First-principles data

amorphous InGaO_x (In/Ga = 1/5), O atom (neighbours Ga at 1.86 Å (which has 4 O), Ga at 1.88 Å (4 O), Ga at 1.96 Å (3 O); 2.9 Å from the defect) at an O vacancy (charge 0; the missing O was bonded to 3 Ga; nearest metals Ga at 1.4 Å, Ga at 1.5 Å, Ga at 2.3 Å, Ga at 2.7 Å and Ga at 3.4 Å), 1 eV broadening, energies calibrated against the measured ZnO peak / r2SCAN with half a core hole (remark: such values missed their lab check; a learned potential made the glass; includes a lasting rearrangement of the glass) / onset energy of the oxygen K-edge NEXAFS spectrum at the 0.25 Mb level 533.06 eV / O K-edge absorption centroid position in the 528–548 eV window 539.06 eV / oxygen K-edge absorption peak energy (1st of 3 peaks) 535.6 eV / photon energy of O K-edge absorption peak 2 of 3 537.4 eV / energy position of peak 3 of 3 in the O K-edge absorption spectrum 545.7 eV